Calculated properties

With transition-state theory on r²SCAN+rVV10 (no better than guessing on published processes), we obtain for the initial uptake of (benzene)(1,3-cyclohexadiene)ruthenium after the inhibitor acetic acid (100 Pa; a full layer wherever it stays) on bare Ru(0001) vs. methylated a-SiO2 as a SiOCH model (2.8 nm⁻² Si-CH3, 1.4 nm⁻² OH) (p_precursor = 10 Pa) (remark: this method missed its lab check on sticking probabilities; first steps on ideal surfaces, not a film's selectivity; one patch of a glass that a learned potential made; the limits are for a further step that takes 1 s or no time; the slab may have a lower form; this approach missed its lab check on selectivity; uptake on Ru(0001) is rough; uptake on SiOCH is rough) a lower limit of log10 of the uptake rate on Ru(0001) over that on SiOCH (150 °C) of -11.1, a lower limit of log10 of the uptake rate on Ru(0001) over that on SiOCH (250 °C) of -8.3, a lower limit of log10 of the uptake rate on Ru(0001) over that on SiOCH (350 °C) of -6.6, a upper limit of log10 of the uptake rate on Ru(0001) over that on SiOCH (150 °C) of -8.1, a upper limit of log10 of the uptake rate on Ru(0001) over that on SiOCH (250 °C) of -3.3 and a upper limit of log10 of the uptake rate on Ru(0001) over that on SiOCH (350 °C) of -0.2.